Within r2SCAN, a (110) slab of cubic LiScAg$_{2}$ (#225) is found to have an E$_{surf}$ of 1.00 J/m².

A (0001) slab of rhombohedral BiInSe$_{3}$ (#160) was studied in r2SCAN, where its E$_{surf}$ equals 0.05 J/m².

The (10$\bar{1}$) surface plane of BiAlAsO$_6$B (P1) was studied in r2SCAN, where its E$_{surf}$ equals 0.69 J/m².

A (001) slab of tetragonal Sr$_{4}$ThCO$_{4}$ (#139) was studied in r²SCAN+rVV10, where its E$_{surf}$ equals 0.61 J/m².

The (010) surface of NbSbO5 (Cc) was studied in r²SCAN+rVV10, where its E$_{surf}$ equals 1.45 J/m².

Within r2SCAN, the (010) surface of W4Co2InSn (Cmcm) is found to have an E$_{surf}$ of 0.80 J/m².

A (010) slab of orthorhombic Mg$_{3}$CdO$_{4}$ (#31) was studied in r2SCAN, where its E$_{surf}$ equals 1.23 J/m².

Within r2SCAN, a (11$\bar{2}$3) slab of rhombohedral Ca$_{4}$Ga$_{6}$O$_{12}$(O$_{2}$) (#160) (remark: may be polar) is found to have an E$_{surf}$ of 1.20 J/m².

A (11$\bar{2}$0) slab of rhombohedral Pt$_{8}$Zn (#148) was studied in r2SCAN, where its E$_{surf}$ equals 1.86 J/m².

A (101) slab of tetragonal KPtGa$_{4}$Ge$_{2}$ (#123) was studied in r²SCAN+rVV10, where its E$_{surf}$ equals 0.78 J/m².

A (0001) slab of trigonal Sc$_{2}$CI$_{2}$ (#165) was studied in r²SCAN+rVV10, where its E$_{surf}$ equals 0.13 J/m².

Within r2SCAN, the (110) surface of Ca2HfO4 (Pbam) is found to have an E$_{surf}$ of 1.39 J/m².